Calculated properties

OH-terminated amorphous HfO2 (6.7 OH nm⁻²), O atom (in C6H17HfN2O; bonded to H and Hf; donating an H bond to O) of the adsorbed product of the step O-Hf(NEtMe)3* + H2O → O-Hf(NEtMe)2(OH)* + HNEtMe (earlier: Hf(NEtMe)4 binds at O-H and loses NEtMe as HNEtMe), adsorbed at an areal density of 0.84/nm² by HSE06 ΔSCF on r²SCAN+rVV10 geometries (remark: its lab check passed, but had no case like this; one small patch, and a learned potential made the glass; the product may have lower forms) → O 1s core-level binding energy (CLBE, from the surface's pre-adsorption vacuum level, aligned to one measured peak) 535.17 eV, O 1s binding energy shift relative to the substrate peak 0.82 eV